MnPt4Co3Ni in Imm2 was studied in DFT-r2SCAN, where its crystallographic density Dx equals 14.79 g/cm³, its average nearest-neighbor distance ⟨dNN⟩ equals 2.538 Å, its lattice constant a equals 3.689 Å, its unit-cell edge length b equals 8.046 Å, its cell length c equals 8.100 Å and its average distance between Ni and its 12 nearest neighbours equals 2.624 Å.
Within DFT-r2SCAN, ordered Si0.25Ge0.75O2 in Cc, monoclinic is found to have a crystallographic density Dx of 4.054 g/cm³, an average nearest-neighbor distance ⟨dNN⟩ of 1.683 Å, a lattice constant a of 7.355 Å, a unit-cell edge length b of 13.01 Å, a cell length c of 7.302 Å and a lattice angle β of the conventional cell of 118.7 °.
Lu4In2C3At6 in C2/m, monoclinic was studied in r2SCAN+D3(BJ), where its crystallographic density Dx equals 9.280 g/cm³, its average nearest-neighbor distance ⟨dNN⟩ equals 2.727 Å, its lattice constant a equals 6.647 Å, its unit-cell edge length b equals 11.39 Å, its cell length c equals 10.52 Å and its lattice angle β of the conventional cell equals 90.00 °.
In2Ga3AlP4Sb2 in Cm, monoclinic was studied in DFT-r2SCAN, where its crystallographic density Dx equals 4.646 g/cm³, its average nearest-neighbor distance ⟨dNN⟩ equals 2.447 Å, its lattice constant a equals 21.32 Å, its unit-cell edge length b equals 4.128 Å, its cell length c equals 7.169 Å and its lattice angle β of the conventional cell equals 109.3 °.
Hf4Ta3C7 in C2/m, monoclinic was studied in DFT-r2SCAN, where its crystallographic density Dx equals 13.47 g/cm³, its average nearest-neighbor distance ⟨dNN⟩ equals 2.258 Å, its lattice constant a equals 10.70 Å, its unit-cell edge length b equals 3.217 Å, its cell length c equals 9.656 Å and its lattice angle β of the conventional cell equals 95.80 °.
ordered Cd0.5Hg0.5Te0.5S0.5 in Cc, monoclinic was studied in DFT-HSE06, where its crystallographic density Dx equals 6.489 g/cm³, its average nearest-neighbor distance ⟨dNN⟩ equals 2.633 Å, its average distance between S and its 4 nearest neighbours equals 2.583 Å and its average distance between Te and its 4 nearest neighbours equals 2.825 Å.
Within DFT-r2SCAN, AgPd4Sn in R3 is found to have a crystallographic density Dx of 11.25 g/cm³, an average nearest-neighbor distance ⟨dNN⟩ of 2.811 Å, a lattice constant a of 4.921 Å, a cell length c of 13.78 Å, an average distance between Pd and its 12 nearest neighbours of 2.831 Å and an average distance between Ag and its 12 nearest neighbours of 2.833 Å.
Within DFT-PBEsol, ordered K2Na0.75Li0.25P in Imm2, orthorhombic is found to have a crystallographic density Dx of 1.828 g/cm³, an average nearest-neighbor distance ⟨dNN⟩ of 3.122 Å, a lattice constant a of 5.113 Å, a unit-cell edge length b of 20.65 Å, a cell length c of 8.821 Å and an average distance between Na and its 3 nearest neighbours of 2.969 Å.
Within DFT-r2SCAN, Ca2CdAg in P4/mmm, tetragonal is found to have a crystallographic density Dx of 4.718 g/cm³, an average nearest-neighbor distance ⟨dNN⟩ of 3.250 Å, an average distance between Ag and its 8 nearest neighbours of 3.250 Å and an average distance between Cd and its 8 nearest neighbours of 3.250 Å.
Within DFT-PBEsol, Sc3CoRh2Pt6 in C2/m, monoclinic is found to have a crystallographic density Dx of 14.57 g/cm³, an average nearest-neighbor distance ⟨dNN⟩ of 2.737 Å, a lattice constant a of 9.600 Å, a unit-cell edge length b of 5.513 Å, a cell length c of 6.763 Å and a lattice angle β of the conventional cell of 90.35 °.
Cd2Zn4S2Te3Se in C2, monoclinic was studied in DFT-HSE06, where its crystallographic density Dx equals 5.847 g/cm³, its average nearest-neighbor distance ⟨dNN⟩ equals 2.559 Å, its lattice constant a equals 8.259 Å, its unit-cell edge length b equals 19.23 Å, its cell length c equals 4.181 Å and its lattice angle β of the conventional cell equals 120.0 °.
Within DFT-HSE06, ZnCdMnNbO6 in P1, triclinic is found to have a crystallographic density Dx of 6.187 g/cm³, an average nearest-neighbor distance ⟨dNN⟩ of 1.940 Å, a lattice constant a of 5.153 Å, a unit-cell edge length b of 5.345 Å, a cell length c of 5.441 Å and an average distance between Zn and its 3 nearest neighbours of 2.062 Å.
Within DFT-r2SCAN, Zr3CuP in Cmcm is found to have a crystallographic density Dx of 6.217 g/cm³, an average nearest-neighbor distance ⟨dNN⟩ of 2.572 Å, a lattice constant a of 3.656 Å, a unit-cell edge length b of 11.30 Å, a cell length c of 9.524 Å and an average distance between P and its 6 nearest neighbours of 2.537 Å.
Within DFT-HSE06, Cd2SnS4 in I-42m, tetragonal is found to have a crystallographic density Dx of 4.118 g/cm³, an average nearest-neighbor distance ⟨dNN⟩ of 2.442 Å and an average distance between S and its 3 nearest neighbours of 2.502 Å.
Within DFT-r2SCAN, Co2Ni4Al9 in R3 is found to have a crystallographic density Dx of 4.909 g/cm³, an average nearest-neighbor distance ⟨dNN⟩ of 2.411 Å, a lattice constant a of 6.910 Å, a cell length c of 14.61 Å, an average distance between Co and its 11 nearest neighbours of 2.514 Å and an average distance between Ni and its 11 nearest neighbours of 2.529 Å.
SbAs3Te3 in Cm was studied in rev-vdW-DF2, where its crystallographic density Dx equals 6.295 g/cm³, its average nearest-neighbor distance ⟨dNN⟩ equals 2.849 Å, its average distance between Sb and its 3 nearest neighbours equals 2.771 Å and its average distance between As and its 3 nearest neighbours equals 2.830 Å.
Within DFT-HSE06, Lu4S5O3 in Cm is found to have a crystallographic density Dx of 6.612 g/cm³, an average nearest-neighbor distance ⟨dNN⟩ of 2.130 Å, a lattice constant a of 16.88 Å, a unit-cell edge length b of 3.779 Å, a cell length c of 7.969 Å and a lattice angle β of the conventional cell of 116.2 °.
Ni3Co in P63/mmc was studied in DFT-r2SCAN, where its crystallographic density Dx equals 9.212 g/cm³, its average nearest-neighbor distance ⟨dNN⟩ equals 2.459 Å, its lattice constant a equals 4.922 Å, its cell length c equals 4.038 Å and its average distance between Co and its 12 nearest neighbours equals 2.465 Å.
PbCdSn2SeS3 in Cm was studied in DFT-PBEsol, where its crystallographic density Dx equals 6.330 g/cm³, its average nearest-neighbor distance ⟨dNN⟩ equals 2.791 Å, its lattice constant a equals 13.40 Å, its unit-cell edge length b equals 4.073 Å, its cell length c equals 7.145 Å and its lattice angle β of the conventional cell equals 100.0 °.
Within DFT-r2SCAN, ordered Ta0.5Nb0.5CrB2 in Cm, monoclinic is found to have a crystallographic density Dx of 8.867 g/cm³, an average nearest-neighbor distance ⟨dNN⟩ of 2.042 Å, a lattice constant a of 8.879 Å, a unit-cell edge length b of 6.066 Å, a cell length c of 6.268 Å and a lattice angle β of the conventional cell of 110.9 °.
Within DFT-r2SCAN, ordered Nb3Mo0.25W0.75 in I4/mmm, tetragonal is found to have a crystallographic density Dx of 10.56 g/cm³, an average nearest-neighbor distance ⟨dNN⟩ of 2.819 Å, a lattice constant a of 9.230 Å, a cell length c of 6.506 Å, an average distance between Mo and its 8 nearest neighbours of 2.818 Å and an average distance between W and its 8 nearest neighbours of 2.825 Å.
MnFeCo3NiPd2 in C2/m, monoclinic was studied in DFT-PBEsol, where its crystallographic density Dx equals 9.739 g/cm³, its average nearest-neighbor distance ⟨dNN⟩ equals 2.558 Å, its lattice constant a equals 7.266 Å, its unit-cell edge length b equals 7.202 Å, its cell length c equals 5.143 Å and its lattice angle β of the conventional cell equals 134.9 °.
Within DFT-HSE06, ordered K0.5Rb1.5Al2As2O in P1, triclinic is found to have a crystallographic density Dx of 3.625 g/cm³, an average nearest-neighbor distance ⟨dNN⟩ of 2.381 Å, a lattice constant a of 6.176 Å, a unit-cell edge length b of 7.645 Å, a cell length c of 8.062 Å and an average distance between Rb and its 12 nearest neighbours of 3.536 Å.
Within DFT-HSE06, Ba4PBr5 in Immm, orthorhombic is found to have a crystallographic density Dx of 4.051 g/cm³, an average nearest-neighbor distance ⟨dNN⟩ of 3.244 Å, a lattice constant a of 4.871 Å, a unit-cell edge length b of 8.869 Å, a cell length c of 18.59 Å and an average distance between Ba and its 6 nearest neighbours of 3.298 Å.
Lu2Cr2CSi2 in Fmmm, orthorhombic was studied in DFT-r2SCAN, where its crystallographic density Dx equals 8.149 g/cm³, its average nearest-neighbor distance ⟨dNN⟩ equals 2.228 Å and its average nearest-neighbor distance for lutetium atoms equals 2.349 Å.
Ag3Au3In2 in C2 was studied in DFT-r2SCAN, where its crystallographic density Dx equals 12.92 g/cm³, its average nearest-neighbor distance ⟨dNN⟩ equals 2.911 Å, its lattice constant a equals 5.993 Å, its unit-cell edge length b equals 16.41 Å, its cell length c equals 5.981 Å and its lattice angle β of the conventional cell equals 91.18 °.
Within r2SCAN+D3(BJ), ordered Cd0.875Hg0.125O in Cmmm, orthorhombic is found to have a crystallographic density Dx of 8.769 g/cm³, an average nearest-neighbor distance ⟨dNN⟩ of 2.337 Å, a lattice constant a of 6.678 Å, a unit-cell edge length b of 9.471 Å, a cell length c of 6.680 Å and an average distance between Hg and its 2 nearest neighbours of 2.405 Å.
Within DFT-r2SCAN, Ta4Ru5Co in C2/m, monoclinic is found to have a crystallographic density Dx of 14.25 g/cm³, an average nearest-neighbor distance ⟨dNN⟩ of 2.609 Å, a lattice constant a of 14.21 Å, a unit-cell edge length b of 4.200 Å, a cell length c of 5.358 Å and a lattice angle β of the conventional cell of 110.1 °.
MoWO3 in R3c was studied in DFT-r2SCAN, where its crystallographic density Dx equals 10.29 g/cm³, its average nearest-neighbor distance ⟨dNN⟩ equals 2.057 Å, its lattice constant a equals 4.635 Å, its cell length c equals 17.07 Å, its average distance between Mo and its 6 nearest neighbours equals 2.106 Å and its average distance between W and its 6 nearest neighbours equals 2.092 Å.
ordered AgIn0.5Ga0.5Se0.5Te1.5 in P1, triclinic was studied in DFT-r2SCAN, where its crystallographic density Dx equals 5.812 g/cm³, its average nearest-neighbor distance ⟨dNN⟩ equals 2.599 Å, its lattice constant a equals 6.317 Å, its unit-cell edge length b equals 6.373 Å, its cell length c equals 7.544 Å and its average distance between Ga and its 4 nearest neighbours equals 2.591 Å.
Pb4SnSe2STe2 in Amm2, orthorhombic was studied in DFT-r2SCAN, where its crystallographic density Dx equals 7.450 g/cm³, its average nearest-neighbor distance ⟨dNN⟩ equals 2.977 Å, its lattice constant a equals 6.291 Å, its unit-cell edge length b equals 6.292 Å, its cell length c equals 31.37 Å and its average distance between Se and its 6 nearest neighbours equals 3.122 Å.
V6CuAg3 in Amm2, orthorhombic was studied in DFT-r2SCAN, where its crystallographic density Dx equals 8.033 g/cm³, its average nearest-neighbor distance ⟨dNN⟩ equals 2.599 Å, its lattice constant a equals 4.307 Å, its unit-cell edge length b equals 4.308 Å, its cell length c equals 15.44 Å and its average distance between Cu and its 14 nearest neighbours equals 2.876 Å.